Simulation summary

CuBaSeF (P4/nmm)
functional: r2SCAN
energy of formation: -2.26 eV/atom